DFT (PBE) gives orthorhombic HfZr3CN3 (Amm2) a density of states within about 0.4 eV of the Fermi level of 0.281 states/eV per atom and an energy of mixing from HfZr3N4 and HfZr3C4 in the Cmmm structure of -34.91 meV/atom.